Calculated properties

orthorhombic La2Zr2O7 (#36), (010) face, terminated by LaO over O, from the bulk band edges | HSE | CBM depth below vacuum: 1.90 eV
trigonal Ca2Bi2Se5 (#164), Bi-on-Se antisite defect (Bi_{Se}), site 2d at 1/3 2/3 0.41 | r²SCAN+rVV10 with HSE06 band edges (remark: further charges may be stable) | full width at half maximum of the emission band at 300 K for electron capture at charge 0: 0.24 eV
triclinic IrSe2 (#2) | r²SCAN+rVV10 | exfoliation energy: 22.6 meV/Å² | E_exf: 82 meV per atom | ionization potential of the 2D sheet: 5.62 eV
Ag (Fm-3m), dilute Si solute | r²SCAN (remark: it replaces Ag) | solution energy E_sol (elemental solute reference): 0.83 eV | enthalpy of solution at saturation: 0.83 eV | volume change: -2.7 Å³ per solute atom | E_bind of the solute with its most strongly bound neighboring vacancy: 0.11 eV
orthorhombic Bi2O2(SeO4) (#68), (110) face, terminated by O over Bi, from the bulk band edges | HSE | ionization energy: 7.36 eV
tetragonal BaNb7O9 (#123), (100) face, terminated by BaNb2O5 over Nb5O4 and, on the other side, terminated by Nb5O4 over BaNb2O5 | r²SCAN | mean surface energy γ: 1.50 J/m^2 | mean surface stress (f_xx + f_yy)/2 (tension positive): 3.0 N/m
chalcopyrite Ga0.5Al0.5P, vacancy on the Ga sublattice (V_{Ga}) | HSE (remark: further charges may be stable) | E(3+/+) - E_VBM: 0.61 eV | E_CBM - E(3+/+): 1.68 eV | E(+/2-) - E_VBM: 1.19 eV | E_CBM - E(+/2-): 1.09 eV | E(2-/3-) - E_VBM: 1.60 eV | E_CBM - E(2-/3-): 0.68 eV
rhombohedral BaZr(BO3)2 (#148), vacancy on the B sublattice (V_{B}), in the growth that favours it most | r²SCAN with HSE06 band edges | E_form at the VBM (q = +2): 1.01 eV | E_form at the VBM (q = +1): 2.04 eV | E_form at the VBM (q = 0): 4.09 eV | E_form at the VBM (q = -1): 6.22 eV | E_form at the VBM (q = -2): 8.98 eV | E_form at the VBM (q = -3): 11.39 eV
cubic ordered ZnSe0.25S0.75 (#215), vacancy-mediated Zn self-diffusion, ion charge: 2, path: the easiest | HSE06 on a learned potential's paths | E_mig: 1.08 eV
CuGa2AsS2 (I-4m2), C on As's site | r²SCAN with HSE06 band edges | E(0/-) - E_VBM: 0.07 eV | E_CBM - E(0/-): 1.09 eV
Hf3SiO8 (I-42m), (001) surface, ending in 2 O over 2 Hf, from the bulk band edges | HSE | ionization energy: 8.87 eV
orthorhombic SrSF (#64), H in an interstitial position (H_{i}) | r²SCAN with HSE06 band edges | number of unpaired electrons in the +1 charge state: 0.00 | number of unpaired electrons in the 0 charge state: 1 | number of unpaired electrons in the -1 charge state: 0.00
monoclinic Al7BN8 (#8), La substitutional on Al (La_{Al}), site 4b at 0.34 0.24 0.17 | HSE | E(3+/2+) - E_VBM: 0.60 eV | E_CBM - E(3+/2+): 4.45 eV | E(2+/0) - E_VBM: 1.03 eV | E_CBM - E(2+/0): 4.03 eV | E(0/-) - E_VBM: 4.49 eV | E_CBM - E(0/-): 0.57 eV
triclinic BaSb2F12 (#2), neutral vacancy on the Ba sublattice (V_{Ba}), Ba-rich | r²SCAN+rVV10 | formation enthalpy: 16.40 eV
Sr2GaTaO6 (I4/m), O vacancy, site 4e at 0 0 0.25 | r²SCAN with HSE06 band edges (remark: further charges may be stable) | ZPL position for hole capture by a center of charge 0: 3.45 eV | relaxation energy for hole capture in charge state 0: 1.70 eV | average phonon energy for hole capture in charge state 0: 42 meV | lower-bound estimate of the Huang–Rhys parameter S for hole trapping in charge state 0: 40.3 | classical barrier ΔE_b for non-radiative hole capture in the 0 charge state: 0.45 eV | peak photon energy emitted if hole capture by the 0 charge state is radiative: 1.75 eV
BaAuAs (P63/mmc), (10-10) surface, ending in half a plane of Ba over AuAs | r²SCAN+rVV10 | E_vac − E_F: 1.90 eV
rhombohedral AgTaO3 (#167), vanadium substitutional on Ta | HSE | E(3+/2+) - E_VBM: 0.44 eV | E_CBM - E(3+/2+): 2.93 eV | E(2+/+) - E_VBM: 0.68 eV | E_CBM - E(2+/+): 2.69 eV | E(+/0) - E_VBM: 0.69 eV | E_CBM - E(+/0): 2.68 eV
monoclinic Cu2ZrTe3 (#12), neutral vacancy on the Cu sublattice (V_{Cu}), site 4i at 0.29 0 0.58, Cu-rich | r²SCAN+rVV10 | formation enthalpy: 0.23 eV
trigonal BiHfSe (#156) | r²SCAN+rVV10 | relaxation strain of the exfoliated layer: 0.5 % | interlayer d-spacing of the bulk: 7.13 angstrom | nearest atom-pair distance across the interlayer gap: 3.87 angstrom
alpha-SnSe (#62), Sn interstitial (Sn_{i}), in the growth that favours it most | r²SCAN+rVV10 with HSE06 band edges | E_form at the VBM (q = +4): 1.22 eV | E_form at the VBM (q = +1): 1.80 eV | E_form at the VBM (q = 0): 2.70 eV
orthorhombic BaHfF6 (#67), Al substitutional on Hf (Al_{Hf}) | r²SCAN with HSE06 band edges (remark: further charges may be stable) | E(0/-) - E_VBM: 3.35 eV | E_CBM - E(0/-): 6.17 eV
cubic Pb7SnTe8 (#225), (110) face, terminated by a half-occupied layer of Pb4Te4 over Pb3SnTe4 | r²SCAN+rVV10 | γ_surf: 0.44 J/m^2
rutile SnO2, pair made of a vacancy on the O sublattice and H in an interstitial position (V_{O}–H_{i}) | HSE (remark: the atom fills the vacancy) | net magnetic moment of the defect with charge +1: 0 μB
tetragonal Sr3GeO5 (#130), vacancy on the Ge sublattice (V_{Ge}) | r²SCAN with HSE06 band edges | number of unpaired electrons in the +2 charge state: 2 | number of unpaired electrons in the +1 charge state: 1 | number of unpaired electrons in the 0 charge state: 0.00 | number of unpaired electrons in the -1 charge state: 1 | number of unpaired electrons in the -2 charge state: 0.00 | number of unpaired electrons in the -3 charge state: 1